{"formula": "3C-SiC", "case": "point defect Ti_Si, with 1 × 10²⁰ cm⁻³ of charge-neutral defects", "xc": "PBEsol (partly with r²SCAN force constants) + T-matrix and Boltzmann transport", "remark": "the same calculation in r2SCAN missed its lab check; may not be converged in the phonon mesh; from a small supercell, whose images affect the defect strongly", "reduction of the lattice thermal conductivity at 300 K [%]": 46, "added thermal resistivity at 300 K [m K/kW]": 1.8}